orthorhombic Ir5 Ta1(010) (Cmmm, no. 65), t_film = 11.6 Å by DFT-LDA => specific surface energy 3.58 J m-2
rhombohedral Cu1 S2(11-20) (R-3m, no. 166), t_film = 12.7 Å by PET-OMAD-S (machine-learned potential) => specific surface energy 0.48 J m-2
hexagonal Cl1 H1 Ni1 O1(11-20) (P63mc, no. 186), t_film = 5.0 Å by DFT (PBEsol) => specific surface energy 0.54 J m-2
Ca2LaZn2Ga2 (R-3m), (11-20) surface, 11.1 Å film by r2SCAN+D3(BJ) (remark: doubtful: it includes the strain energy of another functional's geometry) => specific surface energy 1.20 J m-2
BaZrPd2Sb2 (P-3m1), (11-20) surface, 9.1 Å film by r2SCAN meta-GGA => specific surface energy 0.85 J m-2
rhombohedral Cu1 Pd2 Sn4(10-11) (R-3m, no. 166), t_film = 11.0 Å by vdW-DF3-opt1 (remark: doubtful: it includes the strain energy of another functional's geometry) => specific surface energy 0.83 J m-2
cubic In1 Mg1 Pt1(110) (F-43m, no. 216), t_film = 6.7 Å by r2SCAN meta-GGA => specific surface energy 1.00 J m-2
monoclinic ordered Sc2S2.5Se0.5(010) (C2/m, no. 12), t_film = 3.7 Å by DFT (PBEsol) => specific surface energy 0.68 J m-2
La3Al3Si (Imm2), (010) surface, 4.4 Å film by HSE12+SOC (remark: doubtful: it includes the strain energy of another functional's geometry) => specific surface energy 1.15 J m-2
rhombohedral ordered Cd0.8Hg0.2S0.8Se0.2(11-20) (R3m, no. 160), t_film = 4.2 Å by r2SCAN meta-GGA => specific surface energy 0.33 J m-2
LiCaAs (P4/nmm), (100) surface, 10.5 Å film by r2SCAN meta-GGA => specific surface energy 0.94 J m-2
hexagonal Hf5 In1(10-10) (P-62m, no. 189), t_film = 14.1 Å by r2SCAN+D3(BJ) (remark: doubtful: it includes the strain energy of another functional's geometry) => specific surface energy 2.50 J m-2
tetragonal Ir2 Mg1 Nb2(100) (P4/mbm, no. 127), t_film = 11.5 Å by HSEsol (remark: doubtful: it includes the strain energy of another functional's geometry) => specific surface energy 2.88 J m-2
hcp Sn (P63/mmc), (10-10) surface, 11.7 Å film by DFT (PBEsol) => specific surface energy 0.42 J m-2 [experiment: Sn (I41/amd): mean surface energy = 0.685 J/m² (in Sn vapour, wire stretching)]
Sc6C2Bi3 (I4/mmm), (101) surface, 8.7 Å film by DFT (PBEsol) => specific surface energy 1.04 J m-2
tetragonal Pb3 Se4 Sn1(100) (I4/mmm, no. 139), t_film = 12.1 Å by PET-OMat-S (machine-learned potential) => specific surface energy 0.11 J m-2
Fe3Ge2 (R-3m), (10-11) surface, 16.7 Å film by DFT (PBEsol) => specific surface energy 1.72 J m-2
tetragonal Mg4 Ni1 Rh1(100) (I422, no. 97), t_film = 6.2 Å by r2SCAN+rVV10 => specific surface energy 1.60 J m-2
orthorhombic In1 N6 Sc2 Y3(010) (Cmmm, no. 65), t_film = 14.2 Å by r2SCAN+D3(BJ)-ATM => specific surface energy 1.31 J m-2
monoclinic ordered In0.5Ga0.5As0.75Sb0.25(010) (Cm, no. 8), t_film = 8.4 Å by DFT (PBEsol) => specific surface energy 0.45 J m-2
hexagonal As1 Ga1 Hf4 N2(11-20) (P-6m2, no. 187), t_film = 6.6 Å by r2SCAN meta-GGA => specific surface energy 1.79 J m-2
orthorhombic Ge1 Ni1 Ta1(010) (Pnma, no. 62), t_film = 3.7 Å by r2SCAN+rVV10 => specific surface energy 2.33 J m-2
Nb4InC2P (P-6m2), (11-20) surface, 4.8 Å film by HSEsol (remark: doubtful: it includes the strain energy of another functional's geometry) => specific surface energy 2.60 J m-2
hexagonal Ga1 Mg1 Pr1(10-10) (P-62m, no. 189), t_film = 6.4 Å by DFT (PBEsol) => specific surface energy 1.19 J m-2
hexagonal Fr2 Rb1 Sb1(0001) (P63/mmc, no. 194), t_film = 12.0 Å by r2SCAN+D3(BJ) => specific surface energy 0.17 J m-2
CsCl-type YAl(110), t_film = 5.0 Å by HSE06 hybrid DFT (remark: doubtful: it includes the strain energy of another functional's geometry) => specific surface energy 1.12 J m-2
tetragonal Cs2 Se4 Tl1 V1(100) (I-42m, no. 121), t_film = 12.7 Å by optPBE-vdW (remark: doubtful: it includes the strain energy of another functional's geometry) => specific surface energy 0.26 J m-2
orthorhombic Au1 Bi1(010) (Fddd, no. 70), t_film = 9.1 Å by r2SCAN meta-GGA => specific surface energy 0.54 J m-2
monoclinic Au1 Br5 La4(010) (C2/m, no. 12), t_film = 8.1 Å by HSEsol (remark: doubtful: it includes the strain energy of another functional's geometry) => specific surface energy 0.57 J m-2
rhombohedral C1 Hf2 Sb1(11-20) (R-3m, no. 166), t_film = 6.8 Å by rev-vdW-DF2 (remark: doubtful: it includes the strain energy of another functional's geometry) => specific surface energy 1.89 J m-2
rhombohedral Co1 W1(10-10) (R-3m, no. 166), t_film = 4.6 Å by MACE-MPA-0 (machine-learned potential) => specific surface energy 2.32 J m-2
tetragonal Al1 Mn1 Si1(110) (I4mm, no. 107), t_film = 10.6 Å by rVV10 => specific surface energy 1.94 J m-2